First-principles data

In3GaSe4 (#121) (under biaxial strain of -0.5% in the (001) plane) was studied in DFT (LDA), where its lattice parameter a equals 7.765 Å, its lattice constant c equals 6.459 Å, its mass density equals 6.225 g/cm³, its ⟨d_NN⟩ equals 2.646 Å, its shortest bond length from In to its first coordination sphere equals 2.588 Å and its maximum distance from In to its first-shell neighbors equals 3.356 Å.
Pd2Na (#194) (under biaxial strain of +1.2% in the (0001) plane) was studied in DFT-PBE, where its lattice parameter a equals 5.439 Å, its lattice constant c equals 17.43 Å, its mass density equals 7.013 g/cm³, its ⟨d_NN⟩ equals 2.835 Å, its shortest bond length from Pd to its first coordination sphere equals 2.672 Å and its maximum distance from Pd to its first-shell neighbors equals 2.750 Å.
Mg3CdZn2O6 (#8) was studied in DFT-PBEsol, where its lattice parameter a equals 17.28 Å, its b lattice parameter equals 3.308 Å, its lattice constant c equals 5.250 Å, its mass density equals 4.561 g/cm³, its ⟨d_NN⟩ equals 1.985 Å and its β angle of the conventional unit cell equals 90.25 deg.
Within DFT-PBEsol, Cs2Sn2Cl3I3 (#115) is found to have a lattice parameter a of 5.872 Å, a lattice constant c of 11.69 Å, a mass density of 4.080 g/cm³ and a ⟨d_NN⟩ of 3.110 Å.
Within rev-vdW-DF2, W3MoS5Se3 (#6) (at 2 GPa) is found to have a lattice parameter a of 5.534 Å, a b lattice parameter of 3.200 Å, a lattice constant c of 12.39 Å, a mass density of 7.903 g/cm³, a ⟨d_NN⟩ of 2.439 Å and a shortest bond length from W to its first coordination sphere of 2.398 Å.
InGaTe2 (#166) was studied in DFT-PBEsol, where its lattice parameter a equals 4.227 Å, its lattice constant c equals 20.79 Å, its mass density equals 6.811 g/cm³ and its ⟨d_NN⟩ equals 2.969 Å.
Within DFT-PBE, Mg2Ir5NiB2 (#127) is found to have a lattice parameter a of 9.380 Å and a lattice constant c of 2.929 Å.
Mo2SSe3 (#31) was studied in r2SCAN+D3(BJ), where its lattice parameter a equals 3.268 Å, its b lattice parameter equals 5.657 Å, its lattice constant c equals 12.86 Å, its mass density equals 6.437 g/cm³, its ⟨d_NN⟩ equals 2.463 Å and its shortest bond length from S to its first coordination sphere equals 2.400 Å.
rocksalt HfN (at 10 GPa) was studied in DFT-PBE, where its lattice parameter a equals 4.491 Å, its mass density equals 14.12 g/cm³, its ⟨d_NN⟩ equals 2.245 Å, its shortest bond length from Hf to its first coordination sphere equals 2.245 Å, its maximum distance from Hf to its first-shell neighbors equals 2.245 Å and its volume strain ε_V equals -3.431 %. Experiment gives HfN (Fm-3m) at ambient pressure a density of 13.84 g/cm³. Experiment gives HfN (NaCl type, Fm-3m) at ambient pressure a = 4.5 Å.
Within DFT-PBEsol, Sn4S5Se3 (#8) (under biaxial strain of -1.6% in the (001) plane) is found to have a lattice parameter a of 12.63 Å, a b lattice parameter of 7.303 Å, a lattice constant c of 7.469 Å, a mass density of 5.085 g/cm³, a ⟨d_NN⟩ of 2.596 Å and a shortest bond length from Sn to its first coordination sphere of 2.555 Å.
Within DFT-PBE, WPdSi (#62) is found to have a lattice parameter a of 6.517 Å, a b lattice parameter of 3.641 Å, a lattice constant c of 7.463 Å, a mass density of 11.94 g/cm³, a ⟨d_NN⟩ of 2.447 Å and a shortest bond length from W to its first coordination sphere of 2.631 Å.
Within PBE+U, EuRhAu2Si2 (#65) is found to have a lattice parameter a of 6.132 Å, a b lattice parameter of 9.396 Å and a lattice constant c of 3.918 Å.